Computed values

La2Sn5 (Cmmm); r2SCAN+rVV10; B0: 58 GPa
Ti5GeSb2 (I4/mcm); r²SCAN; ΔEf: -0.66 eV atom⁻¹
MgHg2CdTe4 (I-42m), H_i center; a hydrogen-like model (on r2SCAN+rVV10's band mass) (remark: a hydrogen-like estimate); donor level below the CBM (HSE06): 0.01 eV; HSE06-calculated depth ΔE of the deepest defect level from the closer of Ec and Ev: 0.01 eV
HfTi2N (P63/mmc); r²SCAN; ΔEf: -1.00 eV atom⁻¹